DFT results

1. IGZO (space group P2/m), gallium-site vacancy paired with interstitial hydrogen, Ga and Zn ordered in rows, charge -1, spin 1/2, about C1 symmetry, nucleus: Zn with 4 O at 1.91 to 2.00 Å, 2.3 Å from the atom with the most spin: HSE06 (remark: this charge is never the stable one; the isotropic part lacks core polarization) zinc-67 hyperfine interaction along the principal axis of weakest coupling -22.4 MHz, principal component of A(⁶⁷Zn) with the second-largest absolute value -32.3 MHz, ⁶⁷Zn principal hyperfine coupling constant (largest in magnitude) -34.1 MHz
2. o-hafnium oxide (space group Pca2_1), aluminum replacing hafnium paired with nitrogen replacing oxygen, in its lowest form at each charge: HSE06 (remark: the supercell may bias an open shell's anisotropy; not checked against measurements) lowest diagonal component of the elastic dipole tensor in its principal axes, for charge state +1 and a Fermi level at the valence band edge (positive if it swells the crystal) 0.3 eV, middle of the three eigenvalues of the elastic dipole P, charge state q = +1, Fermi level pinned at the VBM, P > 0 for expansion 1.6 eV, largest eigenvalue of the defect force-dipole tensor at charge +1, with the Fermi level at the valence band edge (positive when the defect expands the lattice) 4.2 eV
3. DB_As (back bonds to two Ga) near the interface between Al2O3 and (001)-oriented GaAs with As termination, 0.7 Å into the GaAs from interface 1, the upper As-terminated (001) face of GaAs against Al2O3, total charge +1, reaction: As-H + H in a bond of the channel → bare As + H2: r2SCAN (remark: one path at one site in one model; the bonds that change differ from those named; an end point may not be fully relaxed; a higher saddle may be missing; more than one step, with one saddle converged; the path dips below its start; the reactants have a lower arrangement; only H's modes are counted, with one too many at the saddle; not checked against measurements) ΔZPE of the forward barrier for H -0.008 eV, ΔZPE of the forward barrier for D -0.005 eV, zero-point shift of the backward barrier, protium 0.013 eV, ΔE_ZPE,rev (D) 0.009 eV, zero-point energy of the products minus that of the reactants, with hydrogen -0.021 eV, ZPE(final state) − ZPE(initial state), D isotope -0.015 eV
4. α-quartz SiO2(0001) with 9.7 geminal silanols per nm², band of the O-H stretch of hydrogen-bonded OH bonded to Si (the higher in wavenumber of 2 such; 7 modes per cell), 1.4 nm² cell: r²SCAN+rVV10 (remark: such values missed their lab check in r2SCAN+rVV10) ν̃_harm of the band's lowest-wavenumber component 3563 cm^-1, highest harmonic frequency in the band 3583 cm^-1
5. oxidation of the Ge–Si bond in the SiGe cluster model GeH(SiH3)(OH)-SiH3 by HO2⁻ in water, 3 further explicit waters, etchant at 1 mol/L, multistep oxidation: PBE0-D3(BJ)/SMD//B3LYP-D4 (remark: this method missed its lab check; the change with temperature is unreliable; ωB97M-V's barriers for Ge and SiGe are far above those from measured etch rates) log₁₀(k_TST/s⁻¹) per bond (80 °C, [etchant] = 1 M) 7.1
6. attack of F⁻ in water that cleaves the Si–N bond at the SiH-NH corner of a Si4(NH)6 cage (a model of silicon nitride with the other corners H-capped), 3 further explicit waters, etchant at 1 mol/L, associative path: r²SCAN-D4/SMD//B3LYP-D4 (remark: this method missed its lab check) G(reactant complex) − G(separated reactants) at 25 °C 23.6 kJ mol⁻¹, G(TS1) − G(separated reactants) for Si–F formation at 25 °C 48.4 kJ mol⁻¹, Gibbs free energy at 25 °C of adduct intermediate Int1 referenced to the infinitely separated reactants 25.4 kJ mol⁻¹, Gibbs free energy of the second transition state (H transfer) relative to the separated reactants at 25 °C 32.6 kJ mol⁻¹, relative Gibbs energy of the adduct INT2 (25 °C, separated reactants as zero) 25.9 kJ mol⁻¹, G(product complex) − G(separated reactants) at 25 °C -60.4 kJ mol⁻¹
7. Ru(0001)-(2×2) with 0.25 ML of O in hcp sites, Si atom (bonded to F and 3 C) of intact adsorbed SiMe3F, coverage 0.99 per nm²: r²SCAN on r²SCAN+rVV10 geometries ground-state Bader charge of Si 2.90 e
8. HfZrO4 (space group Pc), C on O's site, polar orthorhombic phase, Hf and Zr in alternate (001) planes, charge +2, on the O site with 2 Hf at 2.12 to 2.24 Å and 2 Zr at 2.15 to 2.26 Å, atom: Hf with 6 O at 2.03 to 2.27 Å and 1 C at 2.18 Å, 2.2 Å from the defect: r²SCAN ΔSCF (remark: such values missed their lab check, which had only other elements; the frozen core may make Hf's shifts 10 to 20% too large) EB(Hf 4f) − EB(Hf 4f, perfect crystal) -0.51 eV, Hf 4f BE shift due to initial-state effects, relative to the perfect lattice -0.32 eV, ΔEB(Hf 4f) due to final-state effects (vs. the pristine host) -0.19 eV
9. polar o-ZrO2 co-doped on the cation sublattice with In (6.25%) and Nb (6.25%), stress-free, one quasi-random Zr28In2Nb2O64 cell, single domain, axis 1 the long one and 3 along the polarization as counted from fluorite: LDA (remark: not checked against measurements) piezoelectric charge coefficient (d33) -3.4 pm/V, piezoelectric charge coefficient (d31) -1.9 pm/V, piezoelectric charge coefficient (d32) -2.5 pm/V, piezoelectric charge coefficient (d15) -2.4 pm/V, piezoelectric charge coefficient (d24) 9.3 pm/V, d33,f of a substrate-clamped film along the c axis -4.92 pm/V
10. gas-phase reaction TaCl4(NEt2) → TaCl3(NEt2) + Cl: PBE0-D3(BJ) initial-state Ta-Cl bond length for the ligand that is lost 2.338 Å, total WMBO to the leaving ligand 0.87, relaxed force constant of the bond that breaks 192 N/m, Σq_Bader over the atoms of the leaving ligand, reactant state -0.59 e, De (frozen fragment geometries) 471 kJ mol⁻¹
11. the third intermediate in the aqueous cleavage of the Si-O bond of SiF3-OSi(OH)3 (a cluster model of SiO2) by NH2O⁻, 3 further explicit waters, etchant at 1 mol/L, associative path; at this point: adduct: B3LYP-D4/C-PCM Si–O distance to the leaving group 1.738 Å
12. amorphous In-Ga-Zn oxide (In:Ga:Zn = 10:1:1), Ga atom (bonded to 4 O; 3.94 Å from the defect) at interstitial H (charge +1; as a hydroxyl; nearest metals In at 2.5 Å, In at 2.7 Å, Ga at 2.7 Å, In at 2.8 Å and In at 2.9 Å): HSE06 on r²SCAN geometries (remark: such values missed their lab check; a learned potential made the glass; includes a lasting rearrangement of the glass) ⁷¹Ga quadrupole coupling C_Q (eQV_zz/h) -12.1 MHz